Computed values

Within BEEF-vdW, Al<sub>2</sub>Si<sub>2</sub>S<sub>3</sub>O<sub>3</sub> (P1, triclinic) is found to have a hole mass (harmonic mean over directions) of 1.393 m_e.

A substitutional Cr impurity at the Ta site (site 1 of 2) in 6R-tantalum diselenide (R3m, rhombohedral) (1 in 8) was studied in PBEsol+DMFT, where its largest lasting moment of a d shell in the paramagnet equals 3.026 μB and its largest instantaneous moment of a d shell equals 3.296 μB.

Within vdW-DF, Sn substituting for In in La2Ag4InGa3 (P-4m2) (1 in 4) (remark: doubtful: it includes the strain energy of another functional's geometry) is found to have a substitution energy of -0.1 eV.

Within DFT-r2SCAN, a neutral O vacancy (site 1 of 3) in barium manganite (R3m, rhombohedral) (30-atom cell) is found to have a mean outward shift of the defect site's first shell of neighbours of 0.108 Å and a largest shift of a host atom of 0.211 Å.

A two-dimensional structure of HfSn<sub>3</sub>S<sub>5</sub>Se<sub>3</sub> (Pm, monoclinic) (2 layers) was studied in HSE06+D3, where its theoretical band gap equals 1.1 eV.

the (100) SrLaAgSe<sub>3</sub> surface (P2<sub>1</sub>/m, monoclinic) (15.3 Å film) was studied in DFT-r2SCAN, where its theoretical band gap equals 1.6 eV.

A neutral Pu-on-Sr antisite in SrPuO4 (R-3m) (24-atom cell) was studied in DFT-PBEsol, where its mean outward shift of the defect site's first shell of neighbours equals -0.220 Å and its largest shift of a host atom equals 0.237 Å.

Within r²SCAN+D3(BJ), the (11-20) Hf<sub>3</sub>O surface (P6<sub>3</sub>22, hexagonal) (13.8 Å film) is found to have a density of states within about 0.2 eV of the Fermi level of 0.633 states/eV per atom.

IrCo<sub>2</sub>Al<sub>4</sub> (R-3m, rhombohedral) was studied in vdW-DF, where its volume equals 14 Å³ per atom.

ordered Ga<sub>0.75</sub>Al<sub>0.25</sub>P<sub>0.5</sub>Sb<sub>0.5</sub> (C2, monoclinic) was studied in DFT-r2SCAN, where its lattice constant a equals 12.89 Å, its lattice constant b equals 5.805 Å and its lattice constant c equals 5.802 Å.

A substitutional Si impurity at the Ge site in La<sub>2</sub>NiGeO<sub>6</sub> (C2/m, monoclinic) (1 in 4) was studied in PBEsol+DMFT (remark: not the ground state), where its largest lasting moment of a d shell in the paramagnet equals 1.859 μB and its largest instantaneous moment of a d shell equals 1.901 μB.

Within DFT-PBEsol, Nb2Si3C5 (P3m1) is found to have a bulk modulus of 205 GPa.

the (110) Ni<sub>4</sub>ZnAl<sub>3</sub> surface (P4/mmm, tetragonal) (6.1 Å film) was studied in DFT-HSE06, where its work function equals 4.8 eV.

A substitutional W impurity at the Re site in NaReF<sub>6</sub> (Fm-3m, cubic) (1 in 4) was studied in DFT-r2SCAN (remark: doubtful: the run may have ended in a false, metastable or unconverged electronic or spin state), where its substitution energy equals -3.0 eV.

Within r²SCAN+rVV10, the (10-10) Y<sub>2</sub>MnGa<sub>3</sub> surface (P6<sub>3</sub>/mmc, hexagonal) (4.8 Å film) is found to have a spin polarisation near the Fermi level of 18.46 % and a largest spin moment on one atom of 3.903 μB.

the (100) Pt<sub>2</sub>Cu surface (Cmcm, orthorhombic) (3.8 Å film) was studied in r²SCAN+SOC, where its work function equals 5.2 eV.

A neutral Si vacancy in Nb<sub>4</sub>ZnSi (P4/mcc, tetragonal) (24-atom cell) was studied in DFT-HSE06, where its density of states within about 0.4 eV of the Fermi level equals 0.597 states/eV per atom.

Within SOGGA, neutral antisite Sb on the In sublattice (next to 1 Sb and 5 Se) in In<sub>3</sub>SbSe<sub>2</sub> (I4/mmm, tetragonal) (30-atom cell) is found to have a density of states within about 0.4 eV of the Fermi level of 0.330 states/eV per atom.

Co2PdPtNi5 (Cm) was studied in EAM (force field), where its shear modulus (Hill average) equals 63.76 GPa, its Young's modulus (Hill average) equals 171.8 GPa, its highest zone-centre vibration of the computed cell equals 276.1 cm⁻¹, its energy of mixing from Co2Pt2Ni5 and Co2Pd2Ni5 in the C2/m structure equals 7.565 meV/atom, its Poisson's ratio (Hill average) equals 0.347 and its longitudinal speed of sound in a polycrystal equals 4.920 km/s.

the (10-10) FePt<sub>5</sub> surface (P-62m, hexagonal) (12.4 Å film) was studied in HSE03, where its work function equals 5.1 eV.

Within DFT-r2SCAN, a substitutional In impurity at the Au site in CaAuZn<sub>3</sub> (C2/c, monoclinic) (1 in 6) is found to have a density of states within about 0.4 eV of the Fermi level of 0.429 states/eV per atom.

Within DFT-r2SCAN, the (110) FeAlO<sub>4</sub> surface (I4<sub>1</sub>md, tetragonal) (8.7 Å film) (remark: not the ground state) is found to have an electron affinity of 7.2 eV.

Within MACE-MPA-0 (machine-learned potential), Au<sub>8</sub>Cu (I4/mmm, tetragonal) is found to have a bulk modulus of 135 GPa.

A neutral Ir vacancy in La2Ir2Ni (C2/m) (30-atom cell, from the pure elements) was studied in r²SCAN+SOC (remark: doubtful: it includes the strain energy of another functional's geometry), where its defect formation energy equals 1.9 eV.